First-principles data

cubic lead selenide (Fm-3m), in the SnSe lattice by DFT-LDA => bulk modulus 74 GPa; vs expt.: unstrained PbSe (Fm-3m): bulk modulus = 54.1 GPa (298 K)
monoclinic aluminum chloride (C2/m), +1.5% equibiaxial strain in (001), other strain components zero by PBE+D3(BJ) => lowest optical phonon at the zone centre (negative if imaginary) 109.0 cm⁻¹, mean electronic relative permittivity 3.055, long-wavelength refractive index (mean over directions) 1.748; vs expt.: unstrained AlCl3 (C2/m): refractive index = 1.56 (at 589 nm)
trigonal Na6S5O (P31m), biaxially strained by +1.2% in the (0001) plane by DFT (PBEsol) => strain normal to the (0001) plane -0.286 %
trigonal W4S3Se5 (P3m1), biaxially strained by -1% in the (0001) plane by GFN1-xTB (tight binding) => hole mass (harmonic mean over directions) 0.855 m_e, energy relative to the unstrained cell 2.464 meV/atom, mean in-plane stress, positive in tension -2.232 GPa
tetragonal Cd5SeTe4 (I-4), +4.5% uniaxial strain parallel to [110] by DFT-LDA => hole mass (harmonic mean over directions) 0.106 m_e, energy relative to the unstrained cell 6.777 meV/atom, uniaxial stress, positive in tension 1.541 GPa
WC-type niobium nitride, biaxially strained by +0.5% in the (0001) plane by DFT (PBE) => density of states within about 0.2 eV of the Fermi level 0.117 states/eV per atom, energy relative to the unstrained cell 1.127 meV/atom, mean in-plane stress, positive in tension 3.553 GPa
orthorhombic Mg3Cd2Zn3Te8 (Cmm2) by PBE+D3(BJ) => theoretical band gap 1.42 eV
rhombohedral SnGe4 (R3m) by HSE06 hybrid DFT (remark: doubtful: the step to a band edge, which was taken from another method's bands, may not hold here) => theoretical band gap 0.00 eV
orthorhombic HfTiNbN3 (Cmmm) by MACE-MPA-0 (machine-learned potential) => shear modulus (Hill average) 114.4 GPa, Young's modulus (Hill average) 301.9 GPa, highest zone-centre vibration of the computed cell 527.4 cm⁻¹, energy relative to the I4mm order 8.828 meV/atom, Poisson's ratio (Hill average) 0.320, longitudinal speed of sound in a polycrystal 6.840 km/s
HfTaSi2 (R-3m), +2% uniaxial strain along [11-20] by LDA (VWN) => density of states within about 0.2 eV of the Fermi level 0.551 states/eV per atom, mean Fermi velocity 4.666 10⁵ m/s
rhombohedral TiTaW2Mo4 (R-3m), biaxially strained by -0.5% in the (0001) plane by DFT (PBEsol) => density of states within about 0.2 eV of the Fermi level 0.605 states/eV per atom, energy relative to the unstrained cell 0.964 meV/atom, mean in-plane stress, positive in tension -1.820 GPa
orthorhombic LiC (Immm), +3% equibiaxial strain in (010), other strain components zero by DFT (PBE) => mean electron effective mass 0.66 m_e
orthorhombic TiMoN2 (Pmm2) by DFT-LDA (remark: without LO-TO splitting) => highest zone-center phonon frequency 645 cm-1
rhombohedral In3GaSe2S2 (R3m), biaxially strained by -0.5% in the (0001) plane by DFT-LDA => hole mass (harmonic mean over directions) 0.182 m_e
orthorhombic Ta3NbC4 (Pmmm) by PET-MAD-S 1.6 (machine-learned potential) (remark: without LO-TO splitting) => highest zone-center phonon frequency 609 cm-1
Cr2SeTe (P4mm) by rev-vdW-DF2 => lattice constant a 3.552 Å, lattice constant c 6.402 Å, density 6.384 g/cm³, mean distance to the nearest neighbour 2.473 Å, shortest distance from Cr to its first shell of neighbours 2.431 Å, longest distance from Cr to its first shell of neighbours 2.600 Å
trigonal Ni4Au5Sn3 (P3m1) by LAK (remark: doubtful: the average over energy may be far from the value at the Fermi level itself, and can even change the other way) => density of states within about 0.4 eV of the Fermi level 0.468 states/eV per atom
rhombohedral Zr5Al2C3 (R-3m), +1% equibiaxial strain in (0001), other strain components zero by DFT (PBEsol) => mean distance to the nearest neighbour 2.437 Å, shortest distance from C to its first shell of neighbours 2.251 Å, longest distance from C to its first shell of neighbours 2.381 Å
Zr3Ni3C (Fd-3m) by DFT (PBE) => formation energy -0.52 eV/atom
wurtzite gallium nitride (P6_3mc) by DFT-LDA => lowest optical phonon at the zone centre (negative if imaginary) 140.0 cm⁻¹, mean electronic relative permittivity 5.642, long-wavelength refractive index (mean over directions) 2.375, birefringence (extraordinary less ordinary index) 0.038; vs expt.: electronic permittivity = 5.35 (wurtzite, high-frequency), refractive index = 2.4 (hexagonal)
trigonal TaReS3Se (P3m1) by PBE+D3(BJ) => density of states within about 0.2 eV of the Fermi level 0.731 states/eV per atom
tetragonal Mn3Fe3GaGe (P4mm), biaxially strained by +2.25% in the (001) plane by r2SCAN meta-GGA => net magnetic moment 2.03 μB/atom
Pb2B2O5 (P-1) by DFT (PBEsol) => formation energy -1.96 eV/atom
rhombohedral LuAP (R3c) by DFT (PBE) (remark: without LO-TO splitting) => highest zone-center phonon frequency 715 cm-1